Computed values

Crystal & Symmetry & Method & Remark & Formation energy [eV per atom] \\
\hline
Mo2Si6W & C222, #21 & RPBE & doubtful: it includes the strain energy of another functional's geometry & -0.36 \\